DFT results

r2SCAN run on Ho3Sb5O12 [I-43m] finished: bulk modulus B = 75 GPa
r2SCAN run on Cs2LaSmS4 [Pmma] (remark: 4f moments left out) finished: total magnetic moment per atom = 0.00 μ_B/atom
r2SCAN run on HfZrAl19B42 [Pm], (010) surface finished: specific surface energy = 1.46 J/m^2
HSE06 run on TaGaSi [Cmcm] finished: atomic volume = 15.2 A^3/atom
r2SCAN run on Ac3SnS2 [Pmma] finished: G = 33 GPa, elastic modulus (E) = 84 GPa
r²SCANh run on BaRu2Al5 [C2/m] finished: ΔHf = -0.53 eV atom⁻¹
r2SCAN run on CaReO4 [P21/c] finished: total magnetic moment per atom = 0.00 μ_B/atom
r2SCAN run on carbon dioxide (CO2) [P42/mnm] finished: ε_elec from r2SCAN = 2.03